Computed values

compound & symmetry & case & functional & remark & result & experimental value \\
\hline
ZnPt3Sr2Ge4 & #21 & substitutional Si on the Ge site (SiGe) (site 3 of 3), 1-in-12 replacement & DFT (r2SCAN) & - & cell parameter a 6.229 Å; b 6.212 Å; unit-cell edge length c 10.16 Å; ⟨dNN⟩ (dopant site, 5-fold coordination) 2.455 Å; atomic volume change ΔΩ/Ω0 -0.457 % & - \\
Ga3In4As7 & #1 & - & DFT (r2SCAN) & - & cell parameter a 4.182 Å; b 9.341 Å; unit-cell edge length c 10.26 Å & - \\
Ta2WSnS8 & P1 & - & rVV10 & - & cell parameter a 3.405 Å; b 5.989 Å; unit-cell edge length c 12.62 Å & - \\
Cu4AuCa & #216 & - & DFT (r2SCAN) & - & cell parameter a 7.096 Å & - \\
ordered Ba2AuAs0.5P0.5 & #10 & substitutional Cd on the Au site (CdAu) (site 1 of 2), 1-in-8 replacement & DFT (r2SCAN) & - & cell parameter a 8.175 Å; b 4.762 Å; unit-cell edge length c 8.261 Å; ⟨dNN⟩ (dopant site, 6-fold coordination) 3.634 Å; atomic volume change ΔΩ/Ω0 1.080 % & - \\
gray antimony (Sb) & - & substitutional Co dopant (CoSb), 1-in-32 replacement & DFT (PBEsol) & - & cell parameter a 4.248 Å; unit-cell edge length c 10.99 Å; ⟨dNN⟩ (dopant site, 6-fold coordination) 2.604 Å; atomic volume change ΔΩ/Ω0 -3.864 % & - \\
Zn3AsCl3 & #6 & substitutional Ge on the As site (GeAs), 1-in-4 replacement & DFT (r2SCAN) & - & cell parameter a 6.652 Å; b 3.890 Å; unit-cell edge length c 6.908 Å; ⟨dNN⟩ (dopant site, 4-fold coordination) 2.362 Å; atomic volume change ΔΩ/Ω0 0.553 % & - \\
ordered GaAs0.25Sb0.75 & #8 & substitutional Al on the Ga site (AlGa) (site 2 of 6), 12.5% Al-doped & hybrid DFT (HSE06) & - & cell parameter a 14.78 Å; b 8.529 Å; unit-cell edge length c 7.372 Å; ⟨dNN⟩ (dopant site, 4-fold coordination) 2.586 Å; atomic volume change ΔΩ/Ω0 0.075 % & - \\
AuPtK5O2 & #123 & substitutional S on the O site (SO), 12.5% S-doped & DFT (r2SCAN) & - & cell parameter a 5.372 Å; unit-cell edge length c 9.275 Å; mean distance between the dopant and the closest atom 2.284 Å; atomic volume change ΔΩ/Ω0 5.330 % & - \\
Mg2SrF6 & #162 & substitutional Cd on the Mg site (CdMg), 1-in-6 replacement & hybrid DFT (HSE06) & - & cell parameter a 5.351 Å; unit-cell edge length c 5.183 Å; ⟨dNN⟩ (dopant site, 6-fold coordination) 2.219 Å; atomic volume change ΔΩ/Ω0 3.701 % & - \\
ordered Sc0.25In0.75N & #160 & substitutional As on the N site (AsN) (site 2 of 4), 1-in-16 replacement & DFT (r2SCAN) & - & cell parameter a 3.564 Å; unit-cell edge length c 34.87 Å; ⟨dNN⟩ (dopant site, 4-fold coordination) 2.468 Å; atomic volume change ΔΩ/Ω0 4.062 % & - \\
inverse Heusler CoMn2Si & - & - & DFT (r2SCAN) & doubtful & cell parameter a 5.641 Å; calculated density 7.285 g/cm^3; mean NN distance 2.443 Å; average nearest-neighbor distance around Si (CN = 8) 2.443 Å & - \\
Al2GaPt4Y & #166 & substitutional Zn on the Ga site (ZnGa), 1-in-4 replacement & DFT (r2SCAN) & - & cell parameter a 4.252 Å; unit-cell edge length c 25.84 Å; ⟨dNN⟩ (dopant site, 8-fold coordination) 2.582 Å; atomic volume change ΔΩ/Ω0 -0.340 % & - \\
Ta4ZrC3 & #194 & - & DFT (r2SCAN) & - & cell parameter a 3.137 Å; unit-cell edge length c 25.72 Å & - \\
Ca5Ag2Cd & Fmmm & Mg substituting for Ag, 1 in 8 & DFT (r2SCAN) & - & cell parameter a 11.48 Å; b 11.50 Å; unit-cell edge length c 14.97 Å; ⟨dNN⟩ (dopant site, 9-fold coordination) 3.253 Å; atomic volume change ΔΩ/Ω0 1.522 % & - \\
Sn5Ge3Si4 & Pm & Bi substituting for Sn (site 5 of 5), 1 in 10 & DFT (r2SCAN) & - & cell parameter a 7.361 Å; b 4.234 Å; unit-cell edge length c 10.33 Å; ⟨dNN⟩ (dopant site, 4-fold coordination) 2.803 Å; atomic volume change ΔΩ/Ω0 1.313 % & - \\
half-Heusler IrHfSb & - & - & DFT (r2SCAN) & - & cell parameter a 6.300 Å & - \\
BiSc3Te2 & - & film, in (001) orientation,, film thickness ~12 Å, plane indexed on the ordered lattice & DFT (PBEsol) & - & cell parameter a 4.139 Å; b 5.845 Å; mean NN distance 2.880 Å; out-of-plane distance between the outermost atoms 10.74 Å & - \\
Y8Ge5Te & I-4 & - & DFT (r2SCAN) & - & cell parameter a 8.941 Å; unit-cell edge length c 8.819 Å & - \\
NbScAs & #129 & substitutional Mo on the Nb site (MoNb), 1-in-8 replacement & DFT (r2SCAN) & - & cell parameter a 3.843 Å; unit-cell edge length c 7.435 Å; ⟨dNN⟩ (dopant site, 8-fold coordination) 2.719 Å; atomic volume change ΔΩ/Ω0 -0.880 % & - \\
CoLa2MgC & #123 & substitutional Si on the C site (SiC), 1-in-6 replacement & DFT (r2SCAN) & - & cell parameter a 5.537 Å; unit-cell edge length c 3.749 Å; ⟨dNN⟩ (dopant site, 2-fold coordination) 2.205 Å; atomic volume change ΔΩ/Ω0 4.832 % & - \\
ZnSe & P42/mnm & P substituting for Se, 1 in 16 & DFT (r2SCAN) & - & cell parameter a 6.854 Å; unit-cell edge length c 4.034 Å; ⟨dNN⟩ (dopant site, 4-fold coordination) 2.314 Å; atomic volume change ΔΩ/Ω0 -0.908 % & - \\
Al3La3Si & #44 & - & DFT (r2SCAN) & - & cell parameter a 4.283 Å; b 4.552 Å; unit-cell edge length c 19.41 Å; calculated density 4.613 g/cm^3; mean NN distance 2.844 Å; minimum interatomic distance 2.482 Å & - \\
rutile RuO2 & - & substitutional Cd on the Ru site (CdRu), 6.25% Cd-doped & DFT (r2SCAN) & - & cell parameter a 4.515 Å; unit-cell edge length c 3.112 Å; ⟨dNN⟩ (dopant site, 6-fold coordination) 2.173 Å; atomic volume change ΔΩ/Ω0 1.719 % & - \\
Pt4BaB4 & #87 & substitutional Al on the B site (AlB), 1-in-12 replacement & DFT (r2SCAN) & - & cell parameter a 8.531 Å; unit-cell edge length c 3.627 Å; ⟨dNN⟩ (dopant site, 6-fold coordination) 2.367 Å; atomic volume change ΔΩ/Ω0 3.408 % & - \\
HfScN & #156 & - & DFT (r2SCAN) & - & cell parameter a 3.221 Å; unit-cell edge length c 5.262 Å; calculated density 8.337 g/cm^3; mean NN distance 2.231 Å; minimum interatomic distance 2.227 Å & - \\
Sr2ZnNAs & P21/m & - & hybrid DFT (HSE06) & - & cell parameter a 6.928 Å; b 4.027 Å; unit-cell edge length c 8.590 Å; calculated density 4.803 g/cm^3; mean NN distance 2.287 Å; β (conventional cell) 108.0 deg & - \\
Fe13Ge3 & #221 & substitutional Mg on the Fe site (MgFe) (site 2 of 4), 1-in-26 replacement & DFT (r2SCAN) & - & cell parameter a 5.791 Å; ⟨dNN⟩ (dopant site, 8-fold coordination) 2.555 Å; atomic volume change ΔΩ/Ω0 1.169 % & - \\
AlIn2PSb2 & #119 & - & DFT (r2SCAN) & - & cell parameter a 4.383 Å; unit-cell edge length c 18.68 Å & - \\
YbHCl & #129 & - & hybrid DFT (HSE06) & - & cell parameter a 3.844 Å; unit-cell edge length c 6.925 Å; calculated density 6.800 g/cm^3; mean NN distance 2.533 Å; average nearest-neighbor distance around Cl (CN = 13) 3.152 Å & a = 3.856, c = 6.806 Å (PbFCl type (matlockite), single crystal, single-crystal X-ray diffraction), density = 6.875 g/cm³ (PbFCl type (matlockite), single crystal, X-ray density, single-crystal X-ray diffraction) \\
trilayer nickelate Ni3La4O8 & - & substitutional S on the Ni site (SNi) (site 2 of 2), 1-in-6 replacement & DFT (PBEsol) & - & cell parameter a 3.923 Å; unit-cell edge length c 26.02 Å; ⟨dNN⟩ (dopant site, 4-fold coordination) 2.003 Å; atomic volume change ΔΩ/Ω0 1.216 % & - \\
Al3FeZr2 & #194 & substitutional Ni on the Al site (NiAl), 1-in-18 replacement & DFT (PBEsol) & not the ground state; doubtful & cell parameter a 5.184 Å; unit-cell edge length c 8.275 Å; ⟨dNN⟩ (dopant site, 12-fold coordination) 2.761 Å; atomic volume change ΔΩ/Ω0 -0.932 % & - \\